DFT results

OH-terminated amorphous SiO2 (4.1 OH nm⁻²), reaction (O)2Si(SiCl3)Cl* + H2O → (O)2Si(SiCl3)(OH)* + HCl (co-reactant's ligand exchange; following O-H* + Si2Cl6 → O-Si(SiCl3)Cl2* + HCl and then O-H* + O-Si(SiCl3)Cl2* → (O)2Si(SiCl3)Cl* + HCl; the grafted Si is bonded to two O of the surface; SiCl3 = trichlorosilyl), 1.45 nm² supercell | r2SCAN+rVV10 (remark: one patch of a glass that a learned potential made) | Hirshfeld charge of the reacting Cl atom (at the transition state): -0.28 e | Hirshfeld charge of the reacting O atom (at the transition state): -0.15 e | Hirshfeld charge of the reacting H atom (at the transition state): 0.13 e | highest occupied level of the slab (after the step, with any gaseous product gone, relative to vacuum): -7.65 eV | lowest unoccupied level of the slab (after the step, with any gaseous product gone, relative to vacuum): -2.16 eV